{"compound": "zirconia (ZrO2)", "space_group": "Pca21, orthorhombic", "system": "Ba_Zr defect", "method": "DD-RSH-CAM", "zero phonon line (electron capture at charge -1) [eV]": 4.43, "relaxation energy (electron capture at charge -1) [eV]": 1.57, "mean phonon energy (electron capture at charge -1) [meV]": 71, "lower bound on the Huang Rhys factor (electron capture at charge -1)": 22.2, "classical barrier to nonradiative capture (electron capture at charge -1) [eV]": 1.31, "emission peak if radiative (electron capture at charge -1) [eV]": 2.87}
{"compound": "zinc-blende indium phosphide", "system": "W_In defect", "method": "HSE06", "zero phonon line (hole capture at charge 0) [eV]": 1.15, "relaxation energy (hole capture at charge 0) [eV]": 0.12, "emission peak if radiative (hole capture at charge 0) [eV]": 1.03, "emission width at 300 K (hole capture at charge 0) [eV]": 0.19}
{"compound": "alpha-silicon nitride", "system": "Au_Si defect, on the 6c site with 4 N neighbours at a mean 1.74 Å", "method": "DD-RSH-CAM", "zero phonon line (electron capture at charge -1) [eV]": 4.06, "relaxation energy (electron capture at charge -1) [eV]": 0.81, "mean phonon energy (electron capture at charge -1) [meV]": 88, "classical barrier to nonradiative capture (electron capture at charge -1) [eV]": 3.24, "emission peak if radiative (electron capture at charge -1) [eV]": 3.25, "emission width at 300 K (electron capture at charge -1) [eV]": 0.65}
{"compound": "indium gallium zinc oxide (ZnInGaO4)", "space_group": "R3m, rhombohedral", "system": "W_Zn defect", "method": "r2SCAN with HSE06 band edges", "remark": "an unsure finite-size correction", "zero phonon line (hole capture at charge +3) [eV]": 2.09, "relaxation energy (hole capture at charge +3) [eV]": 1.06, "mean phonon energy (hole capture at charge +3) [meV]": 73, "lower bound on the Huang Rhys factor (hole capture at charge +3)": 14.5, "classical barrier to nonradiative capture (hole capture at charge +3) [eV]": 0.25, "emission width at 300 K (hole capture at charge +3) [eV]": 0.70}
{"compound": "zinc-blende gallium antimonide", "system": "W_i defect", "method": "DD-RSH-CAM", "remark": "an unsure finite-size correction; a lower state may be missing; this method missed its lab check on levels", "zero phonon line (hole capture at charge 0) [eV]": 0.53, "relaxation energy (hole capture at charge 0) [eV]": 0.35, "mean phonon energy (hole capture at charge 0) [meV]": 11, "lower bound on the Huang Rhys factor (hole capture at charge 0)": 31.2, "classical barrier to nonradiative capture (hole capture at charge 0) [eV]": 0.02}
{"compound": "wurtzite aluminum nitride", "space_group": "P63mc, hexagonal", "system": "W_i defect", "method": "DD-RSH-CAM", "remark": "a lower state may be missing; this method missed its lab check on levels", "zero phonon line (hole capture at charge +1) [eV]": 3.58, "relaxation energy (hole capture at charge +1) [eV]": 0.64, "mean phonon energy (hole capture at charge +1) [meV]": 88, "lower bound on the Huang Rhys factor (hole capture at charge +1)": 7.3, "classical barrier to nonradiative capture (hole capture at charge +1) [eV]": 3.36, "emission peak if radiative (hole capture at charge +1) [eV]": 2.94}
{"compound": "ζ-niobium pentoxide", "system": "Ge_Nb defect", "method": "HSE06", "remark": "a charge may not be stable; not checked against measurements", "zero phonon line (electron capture at charge 0) [eV]": 3.01, "relaxation energy (electron capture at charge 0) [eV]": 1.66, "mean phonon energy (electron capture at charge 0) [meV]": 49, "lower bound on the Huang Rhys factor (electron capture at charge 0)": 34.2, "classical barrier to nonradiative capture (electron capture at charge 0) [eV]": 0.28, "emission peak if radiative (electron capture at charge 0) [eV]": 1.36}
{"compound": "trigonal tellurium", "system": "N_i defect", "method": "HSE06", "remark": "an unsure finite-size correction; a lower state may be missing; this method missed its lab check on levels", "zero phonon line (electron capture at charge 0) [eV]": 0.45}
{"compound": "ZB gallium arsenide", "system": "Sb_Ga defect", "method": "DD-RSH-CAM", "zero phonon line (hole capture at charge +1) [eV]": 0.81, "relaxation energy (hole capture at charge +1) [eV]": 0.27, "mean phonon energy (hole capture at charge +1) [meV]": 24, "lower bound on the Huang Rhys factor (hole capture at charge +1)": 11.2, "classical barrier to nonradiative capture (hole capture at charge +1) [eV]": 0.28, "emission peak if radiative (hole capture at charge +1) [eV]": 0.55}
{"compound": "anatase titanium dioxide", "space_group": "I41/amd, tetragonal", "system": "Cr_Ti defect", "method": "HSE06", "remark": "this method missed its lab check on levels", "zero phonon line (electron capture at charge 0) [eV]": 1.87, "relaxation energy (electron capture at charge 0) [eV]": 1.07, "mean phonon energy (electron capture at charge 0) [meV]": 84, "lower bound on the Huang Rhys factor (electron capture at charge 0)": 12.8, "classical barrier to nonradiative capture (electron capture at charge 0) [eV]": 0.15, "emission peak if radiative (electron capture at charge 0) [eV]": 0.80}
{"compound": "ordered Sc0.125Al0.875N", "space_group": "Cm, monoclinic", "system": "C_N defect, an ordered alloy, on the 4b site with 3 Al + 1 Sc neighbours at a mean 1.91 Å", "method": "r2SCAN with HSE06 band edges", "remark": "this method missed its lab check on levels", "zero phonon line (electron capture at charge 0) [eV]": 2.75, "relaxation energy (electron capture at charge 0) [eV]": 0.71, "mean phonon energy (electron capture at charge 0) [meV]": 68, "lower bound on the Huang Rhys factor (electron capture at charge 0)": 10.4, "classical barrier to nonradiative capture (electron capture at charge 0) [eV]": 1.46, "emission width at 300 K (electron capture at charge 0) [eV]": 0.56}
{"compound": "sinoite (disilicon dinitride oxide)", "system": "B_O defect", "method": "r2SCAN with HSE06 band edges", "zero phonon line (hole capture at charge -1) [eV]": 3.69, "relaxation energy (hole capture at charge -1) [eV]": 0.98, "mean phonon energy (hole capture at charge -1) [meV]": 75, "lower bound on the Huang Rhys factor (hole capture at charge -1)": 13.0, "classical barrier to nonradiative capture (hole capture at charge -1) [eV]": 1.87, "emission width at 300 K (hole capture at charge -1) [eV]": 0.68}
{"compound": "2H-molybdenum ditelluride", "space_group": "P63/mmc, hexagonal", "system": "Hf_Mo defect", "method": "HSE06", "zero phonon line (hole capture at charge -2) [eV]": 0.68, "relaxation energy (hole capture at charge -2) [eV]": 0.07, "emission peak if radiative (hole capture at charge -2) [eV]": 0.62, "emission width at 300 K (hole capture at charge -2) [eV]": 0.14}
{"compound": "trigonal lithium niobate", "system": "Ni_Li defect", "method": "r2SCAN with HSE06 band edges", "remark": "this method missed its lab check on levels", "zero phonon line (electron capture at charge +3) [eV]": 3.23, "relaxation energy (electron capture at charge +3) [eV]": 1.01, "mean phonon energy (electron capture at charge +3) [meV]": 70, "lower bound on the Huang Rhys factor (electron capture at charge +3)": 14.5, "classical barrier to nonradiative capture (electron capture at charge +3) [eV]": 1.21, "emission width at 300 K (electron capture at charge +3) [eV]": 0.67}
{"compound": "YAl3N4", "space_group": "Cm, monoclinic", "system": "Cr_Al defect, an ordered alloy, on the 2a site with 4 N neighbours at a mean 1.95 Å", "method": "DD-RSH-CAM", "remark": "this method missed its lab check on levels", "zero phonon line (electron capture at charge +1) [eV]": 2.62, "relaxation energy (electron capture at charge +1) [eV]": 1.03, "mean phonon energy (electron capture at charge +1) [meV]": 83, "lower bound on the Huang Rhys factor (electron capture at charge +1)": 12.4, "classical barrier to nonradiative capture (electron capture at charge +1) [eV]": 0.61, "emission peak if radiative (electron capture at charge +1) [eV]": 1.59}
{"compound": "ordered In0.125Al0.875N", "space_group": "Cm, monoclinic", "system": "Ta_i defect, an ordered alloy", "method": "DD-RSH-CAM", "remark": "a lower state may be missing; this method missed its lab check on levels", "zero phonon line (electron capture at charge +4) [eV]": 3.03, "relaxation energy (electron capture at charge +4) [eV]": 0.84, "mean phonon energy (electron capture at charge +4) [meV]": 83, "lower bound on the Huang Rhys factor (electron capture at charge +4)": 10.2, "classical barrier to nonradiative capture (electron capture at charge +4) [eV]": 1.41, "emission peak if radiative (electron capture at charge +4) [eV]": 2.19}
{"compound": "ZrSiO4", "space_group": "I41/amd", "system": "Cl on O's site", "method": "r2SCAN with HSE06 band edges", "remark": "this method missed its lab check on levels", "zero phonon line (hole capture at charge -1) [eV]": 4.70, "relaxation energy (hole capture at charge -1) [eV]": 1.59, "mean phonon energy (hole capture at charge -1) [meV]": 82, "lower bound on the Huang Rhys factor (hole capture at charge -1)": 19.4, "classical barrier to nonradiative capture (hole capture at charge -1) [eV]": 1.53, "emission width at 300 K (hole capture at charge -1) [eV]": 0.89}
{"compound": "rutile magnesium fluoride", "space_group": "P42/mnm, tetragonal", "system": "P_Mg defect", "method": "HSE06", "zero phonon line (hole capture at charge 0) [eV]": 6.38, "relaxation energy (hole capture at charge 0) [eV]": 3.05, "mean phonon energy (hole capture at charge 0) [meV]": 41, "lower bound on the Huang Rhys factor (hole capture at charge 0)": 74.3, "classical barrier to nonradiative capture (hole capture at charge 0) [eV]": 0.91, "emission peak if radiative (hole capture at charge 0) [eV]": 3.33}
{"compound": "wurtzite gallium nitride", "system": "Bi_Ga defect", "method": "DD-RSH-CAM", "zero phonon line (hole capture at charge +1) [eV]": 1.82, "relaxation energy (hole capture at charge +1) [eV]": 0.64, "mean phonon energy (hole capture at charge +1) [meV]": 72, "lower bound on the Huang Rhys factor (hole capture at charge +1)": 8.9, "classical barrier to nonradiative capture (hole capture at charge +1) [eV]": 0.54, "emission peak if radiative (hole capture at charge +1) [eV]": 1.18}
{"compound": "rutile tin dioxide", "system": "Fe_i defect", "method": "HSE06", "remark": "a lower state may be missing; this method missed its lab check on levels", "zero phonon line (electron capture at charge +3) [eV]": 1.44, "relaxation energy (electron capture at charge +3) [eV]": 1.04, "mean phonon energy (electron capture at charge +3) [meV]": 63, "lower bound on the Huang Rhys factor (electron capture at charge +3)": 16.5, "classical barrier to nonradiative capture (electron capture at charge +3) [eV]": 0.04}
{"compound": "zinc-blende gallium phosphide", "space_group": "F-43m, cubic", "system": "Fe_Ga defect", "method": "HSE06", "remark": "this method missed its lab check on levels", "zero phonon line (electron capture at charge 0) [eV]": 1.58, "relaxation energy (electron capture at charge 0) [eV]": 0.11, "emission peak if radiative (electron capture at charge 0) [eV]": 1.46, "emission width at 300 K (electron capture at charge 0) [eV]": 0.18}
{"compound": "GeAsSe", "space_group": "Pnna, orthorhombic", "system": "F_Se defect", "method": "HSE06", "remark": "a charge may not be stable; this method missed its lab check on levels", "zero phonon line (hole capture at charge 0) [eV]": 1.24, "relaxation energy (hole capture at charge 0) [eV]": 0.68, "mean phonon energy (hole capture at charge 0) [meV]": 13, "lower bound on the Huang Rhys factor (hole capture at charge 0)": 51.5, "classical barrier to nonradiative capture (hole capture at charge 0) [eV]": 0.12, "emission peak if radiative (hole capture at charge 0) [eV]": 0.56}
{"compound": "argutite (germanium dioxide)", "system": "Ta_i defect", "method": "r2SCAN with HSE06 band edges", "remark": "a lower state may be missing; an unsure finite-size correction", "zero phonon line (electron capture at charge +4) [eV]": 2.07, "relaxation energy (electron capture at charge +4) [eV]": 1.36, "mean phonon energy (electron capture at charge +4) [meV]": 52, "lower bound on the Huang Rhys factor (electron capture at charge +4)": 26.0, "classical barrier to nonradiative capture (electron capture at charge +4) [eV]": 0.09}
{"compound": "diamond cubic silicon", "system": "Ti_i defect", "method": "r2SCAN with HSE06 band edges", "remark": "a lower state may be missing", "zero phonon line (hole capture at charge 0) [eV]": 0.91, "relaxation energy (hole capture at charge 0) [eV]": 0.05, "emission width at 300 K (hole capture at charge 0) [eV]": 0.12}